PBE run on W2MoN3 in P3m1, #156, Zr at the W position (site 1 of 4), 6.25% Zr doping finished: lattice constant a = 2.959 Å, lattice constant c = 19.00 Å, mean distance from the doped site to its 4 nearest neighbours = 2.195 Å, change in volume per atom = 1.279 %
PBEsol run on MgZnTe2 in P3m1, #156, As at the Te position (site 5 of 6), 5.56% As doping finished: lattice constant a = 4.368 Å, lattice constant c = 21.93 Å, mean distance from the doped site to its 4 nearest neighbours = 2.513 Å, change in volume per atom = -1.277 %